Simulation summary

According to HSE06, Au2NiGa [I4/mmm] (remark: doubtful: it includes the strain energy of another functional's geometry) has a ΔHf of -0.1 eV atom⁻¹.

At the HSE06 level, LiPdCu₆ [P4/nmm] ((2+2) SL) shows a ΔHf of -0.1 eV atom⁻¹.

At the r2SCAN level, LaYIr₂AlGa₂ [Cm] ((2+2) SL) shows a ΔHf of -0.8 eV atom⁻¹.

At the LDA level, LaScAl₂O₆ [P4/mmm] ((1+1) SL) (remark: doubtful: it includes the strain energy of another functional's geometry) shows a ΔHf of -3.5 eV atom⁻¹.